Computed values

compound; space group; system; theory; remark; result
Si3≡Si• dangling bond near the HfO2/Si(001) interface; -; 0.7 Å into the Si from interface 2, the lower (001) face of Si against HfO2, total charge 0, reaction: Si-F + H2O → Si-OH + HF; HSE06; "one path at one site in one model; an end point may not be fully relaxed; more than one step, with one saddle converged; not checked against measurements"; energy of the activated complex (ref. charge-neutral passivated site alone and free H2O) 0.24 eV
CH3O on RuAl(110) with mixed Al/Ru termination; -; A = 1.01 nm²; optB88-vdW//rev-vdW-DF2; not checked against measurements; "integral formation energy per adsorbate at 1.0 nm⁻² coverage, vs. CH4(g), H2O(g) and H2(g) 0.04 eV; integral formation energy per adsorbate at 3.0 nm⁻² coverage, vs. CH4(g), H2O(g) and H2(g) 0.07 eV; integral formation energy per adsorbate at 3.9 nm⁻² coverage, vs. CH4(g), H2O(g) and H2(g) 0.06 eV; integral formation energy per adsorbate at 5.9 nm⁻² coverage, vs. CH4(g), H2O(g) and H2(g) 0.07 eV; integral formation energy per adsorbate at 7.9 nm⁻² coverage, vs. CH4(g), H2O(g) and H2(g) 0.14 eV; integral formation energy per adsorbate at 8.9 nm⁻² coverage, vs. CH4(g), H2O(g) and H2(g) 0.30 eV"
amorphous ternary oxide containing indium and gallium in a mole ratio of 1 to 5; -; "In atom (bonded to 5 O; 3.15 Å from the defect) at interstitial H (charge -1; as a hydroxyl; nearest metals Ga at 2.4 Å, In at 2.6 Å, Ga at 2.6 Å, Ga at 2.9 Å and In at 3.2 Å)"; HSE06 on r2SCAN geometries; "such values missed their lab check, which had only other elements; a learned potential made the glass; metals trap two of the electrons, and in HSE06 such forms are almost never as stable as charge +1; includes a lasting rearrangement of the glass"; indium-115 quadrupolar coupling C_Q 327 MHz
c-In2O3; -; Zn_In–N_O, charge +1, spin 1/2, on the In site with 6 O at a mean 2.19 Å, about C1 symmetry, nucleus: In with 5 O at 2.12 to 2.24 Å and 1 N at 2.29 Å, 2.29 Å from the atom with the most spin; HSE06; the isotropic part lacks core polarization; "smallest-magnitude principal component of the indium-115 hyperfine interaction -99.1 MHz; indium-115 hyperfine tensor eigenvalue with the second-largest absolute value -107 MHz; A(¹¹⁵In) principal value (largest in magnitude) -110 MHz"
solid Re(C5H4I)(CO)3 (C5H4I has SMILES Ic1cc[cH-]c1); -; molecular solid, space group P212121, 4 formula units in the primitive cell; PBE0-D4//rev-vdW-DF2; the same calculation in rev-vdW-DF2 missed its lab check on differences between like compounds; "sublimation energy excluding zero-point and thermal contributions 102.4 kJ mol⁻¹; ΔH_sub(298 K) 97.2 kJ mol⁻¹; D4 vdW part of the vibrationless sublimation energy 95.3 kJ mol⁻¹"
(101)-oriented alpha-cristobalite SiO2 with 4.9 Q3 Si-OH surface sites per nm²; -; band of the antisymmetric deformation of CH3 bonded to Si (6 modes per cell) at the reacting site before the step O-SiMe3* + ZnEt2 → O-ZnEt* + SiMe3Et (earlier: SiMe3(NMe2) binds at O-H and loses NMe2 as HNMe2), simulation cell of 1.6 nm²; PBEsol; "not checked against measurements; rough, from few k-points"; infrared intensity per cell, sum of the two in-plane polarizations 6.4 km/mol
CH3 adsorbed on Ni-terminated δ-Ni2Si(100) (axes b < a < c) precovered with 22.9 Ni per nm²; -; 1.05 nm² cell; r2SCAN+rVV10//rev-vdW-DF2; "the same calculation in rev-vdW-DF2 missed its lab check on clean surfaces; may include the slab's own magnetism"; "adsorption energy E_ads (negative = bound) -2.23 eV; weakening of adsorption relative to the clean surface (positive if weaker) -0.08 eV"
cubic CoSi; P213; added Si atom, Co-site kick-out, with the displaced Co kept in the cell; r2SCAN + defect scattering theory; "not checked against measurements; only the initial slope, as a whole at.% may add far less; may not be converged with the cell's size; less reliable, as a host atom has left its site"; residual resistivity per atomic percent in the dilute limit 1850 μΩ cm per at.%
bare Ir(111) surface; -; "N atom (in C2H6N; bonded to 2 C, and to 2 Ir of the surface) of the adsorbed product of the step Ti(NMe2)3* → Ti(NMe2)2* + NMe2* (earlier: Ti(NMe2)4 dissociates at its bond to NMe2), at a coverage of 0.98/nm²"; RPBE ΔSCF on r2SCAN+rVV10 geometries; "not checked against measurements; the product may have lower forms"; N 1s binding energy shift with respect to N bound to 2 C and one Ti in gas-phase TDMAT (work function of the adsorbate-free surface added) 1.34 eV
GaP(110) at zero adsorbate coverage; -; "etch step (*Cl)2(*PH)GaCl → the surface without it + GaCl3(g) (GaCl3 leaving; once the site has reacted with 3 HCl), cell area 1.25 nm²"; HSE06-D3(BJ)//r2SCAN+rVV10; "not checked against measurements; no saddle was found"; E_act 2.03 eV
Si₂=Se• centre in place of the Si₂=N• dangling bond near the interface of Si3N4 on the polar faces of Al0.25Ga0.75N; -; 3.3 Å into a-Si3N4 from interface 1, where Si3N4 meets the metal-polar (0001) face of Al0.25Ga0.75N; HISS; "one site in one model; a metastable level in HSE06; the carrier is trapped on other atoms nearby; the same calculation in HSE06 missed its lab check"; defect transition level (+1/0) above E_V of Al0.25Ga0.75N 1.16 eV
zinc blende GeSi; -; Pt_Si defect, an ordered alloy, charge +1, spin 1/2, about C3v symmetry, nucleus: Si with 4 Ge at 2.40 Å, 7.92 Å from the atom with the most spin, mean of 3 alike; DD-PBE0 on HSE06 geometries; "sensitive to the k-mesh; rough, as it's sensitive to the k-mesh; the isotropic part lacks core polarization"; "²⁹Si isotropic hf coupling (A_xx + A_yy + A_zz)/3 -3.47 MHz; ²⁹Si anisotropic hyperfine parameter b (with A∥ = a + 2b) -1.30 MHz"
free-standing (010) slab of polar orthorhombic (Pca21) Hf0.5Zr0.5O2 with 4 cation layers; -; c-axis polarization, alternating hafnium and zirconium planes, H2O uptake of 2 per 27 Å² per side; one-shot HSE06 on r2SCAN+rVV10 orbitals and geometries; "not checked against measurements; sensitive to the arrangement of H; the k-mesh can miss a band edge"; electron affinity from the bulk CBM, averaged over both surfaces 2.18 eV
amorphous ternary oxide containing indium and gallium in a mole ratio of 2 to 1; -; "In atom (with a share of the trapped electrons; neighbours O at 2.11, 2.13, 2.24 and 2.34 Å; nearest metal Ga at 2.64 Å; 2.55 Å from the defect) at interstitial H (charge -1; as a hydroxyl; nearest metals In at 2.5 Å, Ga at 2.6 Å, In at 2.6 Å, In at 2.7 Å and In at 3.3 Å)"; LAK ΔSCF on r2SCAN geometries; "not checked against measurements; a learned potential made the glass; metals trap two of the electrons, and in HSE06 such forms are almost never as stable as charge +1; without the cell's charged background, about 0.2 eV higher per unit of positive charge"; ΔE_B(In 3d) with respect to the pristine-film In average -0.46 eV
(-111) surface of monoclinic HfO2, hydroxylated with 2.3 terminal and 2.3 bridging OH per nm²; -; "reaction O-H* + O-Si(SiCl3)Cl2* → (O)2Si(SiCl3)Cl* + HCl (later ligand exchange; following O-H* + Si2Cl6 → O-Si(SiCl3)Cl2* + HCl; the grafted Si is bonded to one OH of the surface; SiCl3 = trichlorosilyl), simulation cell of area 1.31 nm²"; r2SCAN+rVV10; "a surface group had already gained or lost an atom, unlike in the equation; the starting fragment isn't quite the equation's"; "slab HOMO energy vs. vacuum before reaction -7.11 eV; pre-reaction slab LUMO (vs. vacuum) -2.56 eV; highest occupied level of the slab relative to the vacuum level after the reaction and removal of any gaseous product -7.26 eV; E_LUMO of the reacted slab vs. vacuum (any gas-phase product removed) -2.74 eV"
Ge_2Si≡Ge• centre near the interface of SiO2 on relaxed Si0.25Ge0.75(001); -; 0.5 Å into the Si0.25Ge0.75 from interface 2, total charge 0, reaction: Ge-H + H2O → Ge-OH + H2; HISS; "one path at one site in one model; not checked against measurements"; "initial-state energy relative to the isolated neutral passivated site and gas-phase H2O -0.11 eV; energy of the activated complex (ref. charge-neutral passivated site alone and free H2O) 2.09 eV"
dissociation of adsorbed Al(CH3)2Cl into adsorbed Al(CH3)Cl and CH3 on the (101) surface of θ-CuAl2, Al/Cu-terminated; -; -; rev-vdW-DF2; this method puts whole depositions too far uphill; reaction energy at infinite separation of the adsorbed species 0.03 eV
interstitial hydrogen near the interface between Al2O3 and Ge(001); -; 0.2 Å into the Ge from interface 1, the upper (001) face of Ge against Al2O3, bonded to 1 O at charge +1, bonded to 1 Ge at charge -1, Fermi level at the VBM of Ge, against H2 molecules; r2SCAN; "one site in one model; not converged with the cell's size; not checked against measurements"; defect formation energy in charge state 0 0.73 eV
amorphous InGaZnO4 with 6.9 OH per nm²; -; band of the symmetric C-H stretch of CH3 bonded to C (2 modes per cell) at the reacting site before the step O-SiH2(NEt2)* + H2O → O-SiH2(OH)* + HNEt2 (earlier: SiH2(NEt2)2 binds at O-H and loses NEt2 as HNEt2), 1.2 nm² cell; r2SCAN+rVV10; "not checked against measurements; one small patch, and a learned potential made the glass"; IR intensity per cell with the field normal to the surface 9.6 km/mol
gas-phase reaction In(NMe2)3 → InH(NMe2)2 + MeN=CH2; -; -; transition-state theory on r2SCAN-D4//PBE0-D3(BJ); not checked against measurements; "lg(k∞/s⁻¹) at T = 200 °C -2.4; lg(k∞/s⁻¹) at T = 300 °C 0.4; lg(k∞/s⁻¹) at T = 400 °C 2.4"
first transition state in the aqueous cleavage of the Ge-Si bond of Ge(OH)2-Si on an edge of a ten-atom cage cut from silicon and capped with H, as on a (100) face, with Si elsewhere (a cluster model of SiGe) by F⁻; -; "3 further explicit waters, etchant at 1 mol/L, associative path; at this point: Ge-F forms"; B3LYP-D4/C-PCM; -; "length of the Ge–Si bond to the leaving group 2.399 Å; magnitude of the imaginary vibrational frequency 66 1/cm; d(Ge–F) of the forming bond 2.655 Å; angle of the bond being formed to the leaving-group bond 88 degrees"
zincite (OZn); -; V_Zn–S_O, charge -2, Cs symmetry, atom: the defect's S, with 3 Zn as neighbours; r2SCAN; -; "Einstein frequency along the stiffest axis (all other atoms fixed) 327 1/cm; single-atom vibrational frequency along the axis of intermediate stiffness with all other atoms frozen 318 1/cm; ν̃_E (softest axis, all other atoms fixed) 263 1/cm"
rhombohedral BaTiO3; R3m; Gd on Ti's site; r2SCAN; -; "d_min(Gd–O), q = +1 2.18 Å; displacement of Gd from the lattice site in charge state +1 0.15 Å; d_min(Gd–O), q = -1 2.20 Å; displacement of Gd from the lattice site in charge state -1 0.11 Å"
intermediate in the aqueous cleavage of the Si-N bond of SiF3-NHSiH3 (a cluster model of silicon nitride) by acid hydrolysis with H3O⁺; -; "no further explicit waters, etchant at 1 mol/L, associative path; at this point: adduct"; ωB97M-V/SMD//B3LYP-D4; -; "Wiberg bond index of the Si–N bond to the leaving group 0.53; q_IAO(central Si) 2.06 e; IAO charge q(N) of the leaving atom -0.94 e; Wiberg bond index of the newly formed Si–O bond 0.43"
cubic NTa; Fm-3m; freestanding 1.32 nm (100) film, 6-layer slab; PBEsol on rescaled r2SCAN geometries; this method missed its lab check on elements' work functions; WF 3.22 eV
monoclinic O2Zr; -; In_Zr defect, charge 0, spin 1/2, about C1 symmetry, nucleus: O with 2 Zr at 2.04 to 2.11 Å and 1 In at 2.10 Å, 2.72 Å from the atom with the most spin; PBEsol on HSE06 geometries; a lower, rearranged state exists; "¹⁷O isotropic hyperfine coupling constant -4.51 MHz; anisotropic part b of the ¹⁷O hyperfine interaction (A∥ = a_iso + 2b) -5.69 MHz; ¹⁷O nuclear quadrupole coupling e²Qq/h -2.37 MHz; spin-up minus spin-down electron count in the atom's Voronoi cell 0.035 electrons"
C; Fd-3m; Sb on C's site next to a vacancy of C, in the lowest form on its migration path; r2SCAN; "depends on the cell's size; this method missed its lab check"; "algebraically smallest eigenvalue of P_ij, the elastic dipole tensor, in the -1 charge state with E_F at the valence-band edge (positive if the crystal expands) -3.2 eV; intermediate principal value of the force dipole tensor (elastic dipole, positive for dilation of the crystal) in the -1 charge state, E_F at the valence band top 47.8 eV; largest elastic dipole eigenvalue at charge -1, Fermi energy at the valence-band maximum (positive if the lattice expands) 47.8 eV"
decomposition of surface-bound CH3N to surface-bound CH3 and nitrogen adatom on Pt(111); -; -; harmonic transition-state theory on rev-vdW-DF2; this method missed its lab check on barriers; "200 °C forward rate constant, log10(k/s⁻¹) -4.7; 300 °C forward rate constant, log10(k/s⁻¹) -1.5; 400 °C forward rate constant, log10(k/s⁻¹) 0.7; 300 °C reverse rate constant per site at unit coverages, log10(k/s⁻¹) 0.5"
zinc blende AsGa; F-43m; Ti_i defect, charge +2, spin 1, about C3v symmetry, nucleus: Ti with 4 Ga at 2.66 to 2.71 Å and 6 As at 2.79 to 2.87 Å, part of the defect and with the most spin; PBEsol on HSE06 geometries; "transition-metal guests' couplings missed their lab check; the orbital term is left out, and may be large"; ⁴⁷Ti anisotropic hyperfine coupling b (A∥ = a + 2b) 3.50 MHz
hexagonal GaN; -; Be_Ga–As_N, q = 0, S = 1/2, approximate Cs symmetry; HSE06; -; "net spin magnetization summed over all As sites 0.46 electrons; net spin magnetization summed over all Be sites 0.08 electrons; net spin magnetization summed over all Ga sites 0.07 electrons; net spin magnetization summed over all N sites 0.39 electrons"
Ru(acac)3* → Ru(CH3C(O)CHC(CH2)O)(acac)2* + H* step on ruthenium (0001) bearing 5.7 adsorbed CO per nm²; -; 1.59 nm² cell, acac: acetylacetonate; harmonic transition-state theory on rev-vdW-DF2; "this method missed its lab check on clean surfaces' barriers; any barrier to entering the layer is left out; may be too fast, as any rise to the separated fragments isn't counted"; log10 of the probability of reaction per impinging gas molecule at 300 °C, provided the layer does not block it 0.0
Ge-I; -; Si_Ge–Sb_Ge, at the measured lattice, charge +1, C3v symmetry, local vibrational mode: the 2nd highest of 2, mainly a stretch of Sb-Si; RPBE; -; harmonic frequency calculated in the 64-atom host supercell with one k-point 361 1/cm